Computed values

Task: estimate the optB88-vdW result for tetragonal TaRhAuMn (space group I-4m2) (remark: doubtful: it includes the strain energy of another functional's geometry).
Answer: formation enthalpy -0.2 eV per atom

Task: estimate the r2SCAN meta-GGA result for orthorhombic MgBe3S2Te2 (space group Amm2).
Answer: formation enthalpy -0.8 eV per atom

Task: estimate the SCAN+rVV10 result for orthorhombic Rh6GaSn (space group Cmmm).
Answer: formation enthalpy -0.3 eV per atom

Task: estimate the PET-OMat-S (machine-learned potential) result for YNi4Sn (space group Cmmm).
Answer: formation enthalpy -0.4 eV per atom

Q: What does PET-OMat-S (machine-learned potential) give for orthorhombic Cd2Hg2ZnSe5 (space group Imm2)?
A: The formation enthalpy is -0.5 eV per atom.

Task: estimate the DFT-LDA result for MgPd2Cu (space group P4/mmm) (remark: doubtful: it includes the strain energy of another functional's geometry).
Answer: formation enthalpy -0.5 eV per atom

Task: estimate the PET-OMat-S (machine-learned potential) result for triclinic CuAgIn2Se2Te2 (space group P1).
Answer: formation enthalpy -0.4 eV per atom

Task: estimate the r2SCAN meta-GGA result for tetragonal BaCaMo2O8 (space group I-4).
Answer: formation enthalpy -2.7 eV per atom

Task: estimate the SevenNet-0 (machine-learned potential) result for tetragonal ScZrO (space group P4/nmm).
Answer: formation enthalpy -2.0 eV per atom

Task: estimate the SevenNet-0 (machine-learned potential) result for trigonal Ge5Si2C (space group P3m1).
Answer: formation enthalpy 0.2 eV per atom

Q: What does r2SCAN meta-GGA give for RuRh3Pt4 (space group P4/mmm)?
A: The formation enthalpy is 0.1 eV per atom.

Task: estimate the HSE06 hybrid DFT result for tetragonal B4P2AsSb (space group P-4m2).
Answer: formation enthalpy -0.1 eV per atom

Q: What does DFT (PBEsol) give for ScAgSn (space group P63mc)?
A: The formation enthalpy is -0.5 eV per atom.

Task: estimate the DFT (PBEsol) result for YSc2Cu3O6 (space group C2/m) (remark: doubtful: it relaxed to a cell whose proportions differ from the given one's by over 8%).
Answer: formation enthalpy -2.4 eV per atom

Task: estimate the r2SCAN meta-GGA result for monoclinic Na2HfBr6 (space group C2/m).
Answer: formation enthalpy -1.8 eV per atom

Q: What does r2SCAN meta-GGA give for HgSnSTe (space group C2/m)?
A: The formation enthalpy is -0.2 eV per atom.

Task: estimate the SevenNet-0 (machine-learned potential) result for monoclinic FeCo2Pt6Ni3 (space group C2/m).
Answer: formation enthalpy -0.1 eV per atom

Q: What does r2SCAN+SOC give for orthorhombic ordered In0.75Al0.25Sb (space group Pmm2)?
A: The formation enthalpy is -0.2 eV per atom.

Q: What does DFT (PBEsol) give for hexagonal Sc2CS (space group P6_3/mmc)?
A: The formation enthalpy is -1.4 eV per atom.

Q: What does DFT (PBEsol) give for trigonal ordered GeS1.5Te0.5 (space group P3m1) (remark: doubtful: it includes the strain energy of another functional's geometry)?
A: The formation enthalpy is -0.2 eV per atom.

Task: estimate the MACE-MPA-0 (machine-learned potential) result for Ga7PSb6 (space group I-4m2).
Answer: formation enthalpy -0.2 eV per atom

Q: What does DFT-LDA give for CsAg2I3 (space group Immm)?
A: The formation enthalpy is -0.9 eV per atom.

Task: estimate the r2SCAN meta-GGA result for SbGa2Al3As6 (space group P3m1).
Answer: formation enthalpy -0.4 eV per atom

Task: estimate the HSE06 hybrid DFT result for BaAu3B2 (space group P6/mmm) (remark: doubtful: it includes the strain energy of another functional's geometry).
Answer: formation enthalpy 0.2 eV per atom